{"formula": "La₃MnGa₅O₁₄(10-11) surface", "sg": "P321, No. 150", "case": "a half-occupied layer of Ga termination above 2 O", "xc": "r²SCAN+U", "surface energy σ [J/m^2]": 1.41}
{"formula": "Ca₄Ta₂O₉(10-2) surface", "sg": "P2₁/c, No. 14", "case": "2 O termination above O, from the bulk band edges", "xc": "HSE06", "valence band maximum below the vacuum level [eV]": 7.35}